- aqueous-phase complex formation equilibrium [Ru(H$_2$O)$_6$]³⁺ + C$_3$H$_3$N$_2$⁻ ⇄ [Ru(C$_3$H$_4$N$_2$)(OH)(H$_2$O)$_4$]²⁺ + H$_2$O, ligand, in any protonation state: imidazole: ωB97M-V/SMD//B3LYP-D4 with no outer waters (remark: this method missed its lab check; the method's mean absolute error on like measurements is 8.1 log units) log K for binding at 25 °C 35.3, standard Gibbs free energy of reaction at 25 °C -201.3 kJ/mol
- the aqueous equilibrium [Hg(H2O)6]²⁺ + SO4²⁻ ⇌ [Hg(SO4)(H2O)5] + H2O, ligand, in any protonation state: sulfate: ωB97M-V/SMD//B3LYP-D4 with no outer waters (remark: this method missed its lab check; the method's mean absolute error on like measurements is 8.1 log units) log K for binding at 25 °C 10.3, standard Gibbs free energy of reaction at 25 °C -58.6 kJ/mol
- aqueous equilibrium [Au(H2O)2]⁺ + SO3²⁻ ⇌ [Au(SO3)(H2O)]⁻ + H2O, ligand, in any protonation state: sulfite: ωB97M-V/SMD//B3LYP-D4 with no outer waters (remark: this method missed its lab check; the method's mean absolute error on like measurements is 8.1 log units) log K for binding at 25 °C 27.7, standard Gibbs free energy of reaction at 25 °C -158.4 kJ/mol
- the aqueous equilibrium [Ga(H2O)6]³⁺ + C6H4NO2⁻ ⇌ [Ga(C6H4NO2)(H2O)4]²⁺ + 2 H2O, ligand, in any protonation state: picolinate: PBE0-D3(BJ)/SMD//B3LYP-D4 with no outer waters (remark: the same calculation in ωB97M-V/SMD missed its lab check; the method's mean absolute error on like measurements is 8.8 log units) log K for binding at 25 °C 20.3
- reaction of [Co(H$_2$O)$_6$]²⁺ with CH$_3$S⁻ in water to give [Co(CH$_3$S)(H$_2$O)$_5$]⁺ and H$_2$O, ligand, in any protonation state: methanethiolate: PBE0-D3(BJ)/SMD//B3LYP-D4 with 12 explicit outer waters (remark: the same calculation in ωB97M-V/SMD missed its lab check; the method's mean absolute error on like measurements is 2.2 log units; a structure keeps a stray imaginary mode) log K for binding at 25 °C 6.9
- the aqueous equilibrium [GaCl(H2O)5]²⁺ + Cl⁻ ⇌ [GaCl2(H2O)4]⁺ + H2O: DLPNO-CCSD(T)/CBS//B3LYP-D4 plus ωB97M-V/SMD solvation with no outer waters (remark: the same calculation in ωB97M-V/SMD missed its lab check; the method's mean absolute error on like measurements is 9.5 log units) log K for binding at 25 °C 12.3
- binding of C$_3$H$_2$O$_4$²⁻ to [Cu(C$_3$H$_2$O$_4$)(H$_2$O)$_3$] in water to give [Cu(C$_3$H$_2$O$_4$)$_2$(H$_2$O)]²⁻ and 2 H$_2$O, ligand, in any protonation state: malonate: r²SCAN-D4/SMD//B3LYP-D4 with no outer waters (remark: the same calculation in ωB97M-V/SMD missed its lab check; the method's mean absolute error on like measurements is 8.8 log units) log K for binding at 25 °C 13.4
- substitution of C$_3$H$_4$N$_2$ for H$_2$O in aqueous [Fe(H$_2$O)$_6$]²⁺ to form [Fe(C$_3$H$_4$N$_2$)(H$_2$O)$_5$]²⁺, ligand, in any protonation state: pyrazole: ωB97M-V/SMD//B3LYP-D4 with no outer waters (remark: this method missed its lab check; the method's mean absolute error on like measurements is 8.1 log units) log K for binding at 25 °C 1.5, standard Gibbs free energy of reaction at 25 °C -8.6 kJ/mol
- the aqueous equilibrium [Fe(H2O)6]³⁺ + C2H2N3⁻ ⇌ [Fe(C2H3N3)(OH)(H2O)4]²⁺ + H2O, ligand, in any protonation state: 1,2,3-triazole: r²SCAN-D4/SMD//B3LYP-D4 with no outer waters (remark: the same calculation in ωB97M-V/SMD missed its lab check; the method's mean absolute error on like measurements is 8.8 log units) log K for binding at 25 °C 23.6
- the aqueous equilibrium [HfCl(H2O)7]³⁺ + Cl⁻ ⇌ [HfCl2(H2O)5]²⁺ + 2 H2O: LC-ωPBE-D3(BJ)/SMD//B3LYP-D4 with no outer waters (remark: the same calculation in ωB97M-V/SMD missed its lab check; the method's mean absolute error on like measurements is 8.8 log units) log K for binding at 25 °C 9.7
- aqueous-phase complex formation equilibrium [In(H$_2$O)$_6$]³⁺ + C$_6$H$_5$O⁻ ⇄ [In(C$_6$H$_5$O)(H$_2$O)$_5$]²⁺ + H$_2$O, ligand, in any protonation state: phenolate: ωB97M-V/SMD//B3LYP-D4 with no outer waters (remark: this method missed its lab check; the method's mean absolute error on like measurements is 8.1 log units) log K for binding at 25 °C 15.3, standard Gibbs free energy of reaction at 25 °C -87.2 kJ/mol
- aqueous-phase ligand exchange between [CeF3(H2O)3] and F⁻ yielding [CeF4(H2O)2]⁻ + H2O: ωB97M-V/C-PCM//B3LYP-D4 with no outer waters (remark: the same calculation in ωB97M-V/SMD missed its lab check) log K for binding at 25 °C 12.9
- aqueous equilibrium [Ga(H2O)6]³⁺ + P2O7⁴⁻ ⇌ [Ga(HP2O7)(OH)(H2O)3]⁻ + 2 H2O, ligand, in any protonation state: pyrophosphate: ωB97M-V/C-PCM//B3LYP-D4 with no outer waters (remark: the same calculation in ωB97M-V/SMD missed its lab check) log K for binding at 25 °C 75.9
- the aqueous equilibrium [Ce(H2O)9]⁴⁺ + HO2⁻ ⇌ [Ce(HO2)(H2O)7]³⁺ + 2 H2O, ligand, in any protonation state: peroxide: r²SCAN-D4/SMD//B3LYP-D4 with no outer waters (remark: the same calculation in ωB97M-V/SMD missed its lab check; the method's mean absolute error on like measurements is 8.8 log units) log K for binding at 25 °C 33.3
- reaction of [Zn(H$_2$O)$_6$]²⁺ with C$_2$H$_2$N$_3$⁻ in water to give [Zn(C$_2$H$_2$N$_3$)(H$_2$O)$_5$]⁺ and H$_2$O, ligand, in any protonation state: 1,2,4-triazole: ωB97M-V/C-PCM//B3LYP-D4 with no outer waters (remark: the same calculation in ωB97M-V/SMD missed its lab check) log K for binding at 25 °C 11.2
- anation of [GaCl$_2$(H$_2$O)$_4$]⁺ by Cl⁻ to form [GaCl$_3$(H$_2$O)] + 3 H$_2$O in aqueous medium: ωB97M-V/C-PCM//B3LYP-D4 with no outer waters (remark: the same calculation in ωB97M-V/SMD missed its lab check) log K for binding at 25 °C 5.8